Computed values

We ran r²SCAN on Cu1 Ga1 Sr1 Zn1 (No. 160) and found that its permittivity at 633 nm (ε1) is -4.6 and its permittivity at 633 nm (ε2) is 7.2.
We ran r²SCAN on YCuAl3 (I4mm) and found that its permittivity at 633 nm (ε1) is 0.38 and its permittivity at 633 nm (ε2) is 28.